Calculated properties

With PET-OMAD-S (machine-learned potential), we obtain for Hg3SSe2 (P3m1) a volume of 27.6 Å³/atom.